We ran r2SCAN with HSE06 band edges on a Cl-for-O substitution (ClO) in Ni2Sc2O7 (space group Fd-3m, No. 227) (Wyckoff position 48f (0.34, 0.12, 0.12), chemical potentials set by the host's decomposition products) (remark: further charges may be stable) and found that its formation energy at the VBM for charge state +1 is 1.94 eV and its formation energy at the VBM for charge state 0 is 3.91 eV.

We ran r2SCAN with HSE06 band edges on a N-for-O substitution (NO) in Ba2P2TeO9 (space group P-1, No. 2) (site multiplicity 2, Wyckoff letter i, coordinates 0.47, 0.7, 0.81) and found that its full width at half maximum of the emission band at 300 K for electron capture at charge 0 is 0.78 eV.

We ran HSE on the Mg-Hf pair (MgGa–HfGa) in β-gallium sesquioxide and found that its pairing energy (isolated defects minus complex) for Fermi level at the host's own trapped hole's level is 0.09 eV, its pairing energy (isolated defects minus complex) for Fermi level in the middle of the gap is 0.56 eV, its pairing energy (isolated defects minus complex) for Fermi level at the conduction band minimum is 0.56 eV and its pairing energy (isolated defects minus complex) for neutral pair from neutral constituents is 3.95 eV.

We ran r²SCAN on RhSbS (210) (space group P2_13, No. 198) (2 Sb termination above 2 Rh) and found that its perpendicular relaxation of the outermost antimony atoms away from the slab's central plane is 0.05 Å.